With revPBE, we obtain for In substituting for Cr in rutile CrO2 [P42/mnm] (1 in 8) an electronic density of states near the Fermi level (within about 0.4 eV) of 0.336 states/eV per atom, a M_tot per cell of 13 μ_B and a largest local spin magnetic moment μ_spin of 2.083 μ_B.
Calculations on In2GaSb3 [P3m1] with DFT (LDA) yield an electronic density of states near the Fermi level (within about 0.4 eV) of 0.068 states/eV per atom.
Calculations on Cl substituting for O (site 5 of 5) in WReO6 [Pmma] (1 in 24) with DFT-PBEsol (remark: doubtful) yield an electronic density of states near the Fermi level (within about 0.4 eV) of 0.158 states/eV per atom.
With DFT-PBEsol, we obtain for a Ru_Y^{×} center in YRu2Si2 [I4/mmm] (25 atoms per supercell, pure elements as reference) a ΔEf of 4.62 eV.
Calculations on a Zr4AgCu(100) slab [C2/m] (d_slab = 22.7 Å) with DFT-PBEsol yield an electronic density of states near the Fermi level (within about 0.2 eV) of 0.959 states/eV per atom.
Calculations on the (110) surface of Sc3InN4 [P4/mmm] (6.8 Å film) with HSE06+D3(BJ)-ATM yield an ionization energy of 4.41 eV.
Calculations on the (110) surface of IrSn4 [Ccce] (5.6 Å film) with DFT-PBE yield an electronic density of states near the Fermi level (within about 0.2 eV) of 0.549 states/eV per atom.
With DFT-PBEsol, we obtain for a V_O^{×} center (next to 2 Ti and 1 Zr) in HfZrTi2O8 [C222] (supercell of 36 atoms) (remark: doubtful: the moment doesn't fit the electron count, so bands are partly filled on this k-mesh) a M_tot per cell of 1.334 μ_B and a largest local spin magnetic moment μ_spin of 0.158 μ_B.